First-principles data

We ran r2SCAN on r2SCAN+rVV10 geometries on a surface Ru atom (bonded to 4 H and 9 Ru, and to Al of the adsorbate; 0.2 Å above the adsorbate-free surface's top heavy atom; one of 2 alike) beside intact adsorbed AlH3(NMe3) on 1 ML H(fcc)/Ru(0001) (adsorption density 0.99 nm⁻²) and found that its Bader atomic charge q(Ru) in the electronic ground state is 0.02 e and its Bader charge on Ru in the core-hole state, including the charge of the hole is -0.25 e.